[r²SCAN+rVV10 shifted to the HSE06 gap] BaSbSe2F [No. 2]: calculated absorption threshold measured from the band-gap energy = 0.28 eV, photon energy hν at the 10 per micron onset of direct absorption = 2.44 eV, direct optical absorption coefficient α at λ = 589 nm = 0.00 per μm, ideal solar cell efficiency for a 0.5 μm thick absorber with direct absorption only = 16.5 %